Calculations on Zr<sub>2</sub>In (P6<sub>3</sub>/mmc, hexagonal) with DFT-LDA yield a formation energy of -0.35 eV/atom.
Calculations on ordered Al<sub>2</sub>Sn<sub>0.5</sub>Si<sub>0.5</sub>Se (I-4, tetragonal) with r²SCAN+D3(BJ) yield a formation energy of -0.30 eV/atom.
Calculations on La<sub>3</sub>Lu<sub>3</sub>Bi<sub>2</sub>O<sub>6</sub> (Cm, monoclinic) with r²SCAN yield a formation energy of -2.97 eV/atom.
Calculations on PbSn<sub>2</sub>ZnSe<sub>3</sub>S (Cm, monoclinic) with GGA-PBEsol yield a formation energy of -0.47 eV/atom.
Calculations on HgTlAlSeTe3 (P1) with TM yield a formation energy of -0.24 eV/atom.
With r²SCAN+SOC, we obtain for AuCuAl (Ama2, orthorhombic) a formation energy of -0.31 eV/atom.
With RPA@r²SCAN, we obtain for RbNbS<sub>2</sub> (P-6m2, hexagonal) a formation energy of -1.39 eV/atom.
Calculations on MgPt<sub>3</sub>Ag<sub>2</sub> (P-3m1, trigonal) with PET-OMat-S (machine-learned potential) yield a formation energy of -0.22 eV/atom.